Calculated properties

La₂SbSe [P4/mmm, tetragonal] by r²SCAN → room-temperature resistivity 26.4 μΩ cm
Sc₆Ga₂N [Fm-3m, cubic], (001)-plane biaxial strain: -0.5% by r²SCAN → room-temperature resistivity 74.1 μΩ cm
Hf₃Si [I4/mmm, tetragonal] by PBEsol → room-temperature resistivity 45.6 μΩ cm
ScTi₂Si₂ [P4/mbm, tetragonal] by r²SCAN → room-temperature resistivity 60.5 μΩ cm
AuCu₃ [Pmmm, orthorhombic] by PBEsol → room-temperature resistivity 2.8 μΩ cm; vs measured: AuCu3 (Pm-3m): resistivity 4.27 μΩ cm (293 K, atomically ordered)
ordered Mg₀.₅Zn₀.₅Pt [P4/mmm, tetragonal] by r²SCAN → room-temperature resistivity 4.0 μΩ cm
RuRhGaGe [F-43m, cubic], using the RuCoGaGe cell parameters by PBEsol → room-temperature resistivity 10.4 μΩ cm
BaZnCuSi [R3m, rhombohedral] by r²SCAN → room-temperature resistivity 58.2 μΩ cm
La₃Al₄Ge₂ [P-62m, hexagonal] by PBEsol (remark: doubtful) → room-temperature resistivity 58.3 μΩ cm
ScZr3 [P4/mmm], on the lattice of YZr3 by PBEsol → room-temperature resistivity 98.9 μΩ cm
NbWPd₂ [Pmmm, orthorhombic] by r²SCAN → room-temperature resistivity 13.8 μΩ cm
Ru₂Pt [P6₃/mmc, hexagonal] by PBEsol → room-temperature resistivity 12.3 μΩ cm
Cu₂Si [Immm, orthorhombic] by PBEsol → room-temperature resistivity 8.8 μΩ cm
Lu₃Zn₂Ga [P4/mmm, tetragonal], using the Y₃Zn₂Ga cell parameters by r²SCAN → room-temperature resistivity 28.7 μΩ cm
WRu4Al3 [Pmmm] by r²SCAN → room-temperature resistivity 17.0 μΩ cm
LaMgAg [I4/mmm, tetragonal] by PBEsol → room-temperature resistivity 69.6 μΩ cm